PBEsol predicts that a neutral Pd_i center in Zr2Pt3PdSi4 (space group P-4m2) (40-atom supercell, referenced to the pure elements) has a formation energy of 2.04 eV.

r2SCAN predicts that a neutral Va_O center (next to 3 Fe and 1 Mn) in MnZnFe4O8 (space group F-43m) (periodic cell with 28 atoms) has a density of states within about 0.4 eV of the Fermi level of 0.249 states/eV per atom, a spin polarisation near the Fermi level of -72.62 %, a net spin moment of the cell of 48 μB and a largest spin moment on one atom of 4.262 μB.

r2SCAN+rVV10 predicts that an Au_Zn center in Ti3WZn2 (space group P4/mmm) (site fraction 1/8) has a density of states within about 0.4 eV of the Fermi level of 0.830 states/eV per atom.

r2SCAN predicts that SrMg2N2 (space group P4mm) has a theoretical widest gap near the Fermi level of 1.615 eV and a theoretical gap between filled and empty levels of 1.615 eV.

r2SCAN predicts that VWCr2 (space group Fm-3m) has a lattice constant a of 5.915 Å.

r2SCAN predicts that a neutral Co-on-Sc antisite in ScCo2NiC (space group P4/mmm) (30-atom cell, from the pure elements) (remark: doubtful: it includes the strain energy of another functional's geometry) has a formation energy of 2.13 eV.

PBEsol gives Y3LuN2Bi2 (space group Imma) a theoretical band gap of 0.00 eV.

MACE-MPA-0 (machine-learned potential) predicts that ordered In0.2Ga0.8Sb (space group I-4) has an elastic constant C44 of 33.78 GPa, a Poisson's ratio (Hill average) of 0.284, a Vickers hardness (empirical estimate) of 3.610 GPa, a longitudinal speed of sound in a polycrystal of 3.841 km/s, a transverse speed of sound in a polycrystal of 2.109 km/s and an elastic Debye temperature of 222.9 K.

HSE06 predicts that the (1 0 1) face of Cu2ZnCl4 (space group I-42m) (14.2 Å slab) has a surface energy of 0.07 J/m2.

PBEsol gives the (10-10) face of La4Au2Ag3 (space group P-3m1) (8.8 Å slab) a surface energy of 1.01 J/m2.

r2SCAN gives a neutral Cu vacancy (16-fold site) in LaCu5 (space group F-43m) (24-atom cell) a density of states within about 0.4 eV of the Fermi level of 0.459 states/eV per atom.

HSE06+D3 gives H3SeBr (space group R3m) a theoretical band gap of 5.23 eV.

r2SCAN gives a neutral Y vacancy (6-fold site) in Y7CoI12 (space group R-3) (40-atom cell) a mean outward shift of the defect site's first shell of neighbours of 0.146 Å and a largest shift of a host atom of 0.200 Å.

optB86b-vdW predicts that Al2ZrO5 (space group Cmcm) has a hole mass (harmonic mean over directions) of 1.158 m_e.

PBEsol+SOC gives a Mo_Al center (next to 3 C) in Al6C3N2 (space group R-3m) (site fraction 1/18) a net spin moment of the cell of 0.956 μB, a largest spin moment on one atom of 0.581 μB and a largest orbital moment on one atom, in size of 0.030 μB.

r2SCAN predicts that the (110) surface of Y3Co2Ni (space group P4/mmm) (7.0 Å film) has a work function of 3.62 eV.